orthorhombic Mg2PdAu5 (Pbam) by r²SCAN -> Pd 4d electron count per atom (filled states) 9.5, centre of gravity of the occupied Pd 4d states with respect to the Fermi energy -2.84 eV, Au 5d electron count per atom (filled states) 9.8, centre of gravity of the occupied Au 5d states with respect to the Fermi energy -4.92 eV
Ca3Mn5Cl16 (Cm) by r2SCAN+U+rVV10 -> Bader partial charge averaged over Ca sites 1.58 e, Bader partial charge averaged over Mn sites 1.46 e, Bader partial charge averaged over Cl sites -0.75 e
triclinic C16H12N2O4S (P-1) by r2SCAN+rVV10 -> effective mass of electrons 2.20 m_e
Tl2Pb2USe6 (C2/m) by r2SCAN+rVV10 -> E_f -0.8 eV per atom
tetragonal BaSn (I41/amd) by r²SCAN -> volume-normalised absorption cross-section of a small spherical particle in water over 400–700 nm 15 μm²/μm³, volume-normalised absorption cross-section of a small spherical particle in water over 700–1350 nm 5.3 μm²/μm³
rhombohedral TlPF6 (R-3) by r²SCAN -> effective mass of electrons 0.75 m_e
monoclinic Sc5Te6 (C2/m) by r2SCAN+rVV10 -> volume-normalised absorption cross-section of a small spherical particle in water over 400–700 nm 11 μm²/μm³, volume-normalised absorption cross-section of a small spherical particle in water over 700–1350 nm 16 μm²/μm³
monoclinic Pd3AgBi (P21/m) by r²SCAN -> E_f -0.2 eV per atom